Computed values

formula & symmetry & system & method & remark & E$_a$ for diffusion at constant c$_v$ [eV] \\
\hline
CoSi$_2$ & Fm$\bar{3}$m, no. 225 & vacancy-mediated silver diffusion, substituting for Si, as a complex with a vacant Si site & PBEsol on r²SCAN geometries & the same calculation in r2SCAN missed its lab check; a structure wasn't relaxed in its final electronic state; an upper bound & 0.57 \\
MoSi$_2$ & I4/mmm, no. 139 & vacancy-mediated copper diffusion, substituting for Si, as a complex with a vacant Si site & PBEsol on r²SCAN geometries & the same calculation in r2SCAN missed its lab check; may not be converged with the cell's size; a lower, disordered structure isn't counted & 1.00 \\